Calculated properties

formula	symmetry	case	functional	remark	result
Cd2HgZnS4	P3m1	-0.8% biaxial strain in the (0001) plane	PBE	-	orientationally averaged effective hole mass (harmonic average) 0.279 m_e; strain energy 1.040 meV per atom; average in-plane stress (σxx + σyy)/2 (tensile > 0) -0.746 GPa
Ba3ZrSn2O9	#25	using the Ba3ZrTi2O9 cell parameters	vdW-DF2	doubtful	orientationally averaged effective hole mass (harmonic average) 1.173 m_e